DFT results

Compound  Space group  Method  Result
orthorhombic Rb<sub>3</sub>ScSb<sub>2</sub>  Ibam  r2SCAN+rVV10  energy of formation -0.8 eV per atom
monoclinic CrTiSe<sub>4</sub>  P2/m  r2SCAN+rVV10  field gradient Vzz (Cr) 2.61 ×10²¹ V/m²; field gradient's asymmetry (Cr) 0.61; quadrupole coupling size (Cr) 9.47 MHz; highest NQR line (Cr) 5.02 MHz; field gradient Vzz (Ti) -2.37 ×10²¹ V/m²; field gradient's asymmetry (Ti) 0.10
Ir2PtZn8  Cmmm  r²SCAN  energy of formation -0.3 eV per atom
Fr2MnF4  I4/mmm  r2SCAN+U  Neel temperature 26 K; mean field temperature 62 K; Curie Weiss temperature -64 K; magnon bandwidth 6.4 meV; fastest magnon speed 3.0 km/s
cubic Mg<sub>3</sub>AuIn  Pm-3m  r²SCAN  bulk modulus 61 GPa
A15 Nb<sub>3</sub>Ge  -  r²SCAN  site moments (Nb) 0.09 μB
tetragonal AgGa<sub>5</sub>S<sub>8</sub>  P-42m  r²SCAN  distance to the next valence band 0.00 eV
tetragonal MgPd<sub>12</sub>In<sub>3</sub>  P4/mmm  r²SCAN  interband ε2 (0.5 eV) 71; interband ε2 (0.75 eV) 42; interband ε2 (1 eV) 25; interband ε2 (1.25 eV) 19; interband ε2 (1.5 eV) 26; interband ε2 (2 eV) 26
cubic Nb<sub>3</sub>Al<sub>2</sub>N  P4<sub>1</sub>32  r²SCAN  absorption of a small sphere in water (400 to 700 nm) 13 μm²/μm³; absorption of a small sphere in water (700 to 1350 nm) 4.6 μm²/μm³
monoclinic Na<sub>3</sub>MnPu<sub>2</sub>Se<sub>6</sub>  C2/m  r2SCAN+rVV10  states at Fermi level with spin-orbit coupling 0.42 per eV per atom
tetragonal Ba<sub>2</sub>Ag<sub>3</sub>AuZn<sub>4</sub>  P-4m2  r²SCAN  colour CIELAB (L*) 87; colour CIELAB (a*) -4; colour CIELAB (b*) 2; colour CIELAB (C*) 5
Sr7In3O2  Cmmm  r²SCAN  volume 29 Å³ per atom